DFT-PBEsol run on orthorhombic Ba4 Bi1 O1 Te1 (space group No. 63), neutral tellurium vacancy defect, 28 atoms/cell (remark: doubtful: it relaxed to a cell whose proportions differ from the given one's by over 8%) finished: density of states within about 0.4 eV of the Fermi level = 0.723 states/eV per atom